YScO$_4$(010) surface (Cm), 3.5 Å thick | HISS | CBM depth below vacuum: 1.53 eV
ordered InP$_{0.75}$As$_{0.25}$ (Pm), neutral vacancy on the phosphorus sublattice (site 1 of 6), 32-atom simulation cell | LDA | calculated energy separation between the highest filled and lowest empty states: 0.000 eV
L21 MnCo$_2$Si, silicon-site antimony, 1/8 substitution | PET-OMat-S (machine-learned potential) | substitution energy E$_{sub}$: 1.85 eV
CrNi$_5$Zn$_4$(110) surface (P4/mmm), 7.3 Å thick | GGA-PBEsol (remark: doubtful) | electronic DOS in a window of about ±0.2 eV centered on the Fermi energy: 0.639 states/eV per atom
Ca$_2$AgIn$_8$ (P4/mmm) | r²SCAN | electronic DOS in a window of about ±0.4 eV centered on the Fermi energy: 0.412 states/eV per atom
LaY2Ni4Zn2 (C2/m), (010) surface, 4.1 Å film | vdW-DF3-opt1 (remark: doubtful: it includes the strain energy of another functional's geometry) | surface energy γ: 1.48 J/m2
PtPdZn4 (C2/m), (110) surface, 13.4 Å film | GGA-PBEsol | electronic DOS in a window of about ±0.2 eV centered on the Fermi energy: 0.323 states/eV per atom
PdIn$_2$ (C2/m), indium-site germanium (11-fold site), 1/24 substitution | r²SCAN | substitution energy E$_{sub}$: 0.55 eV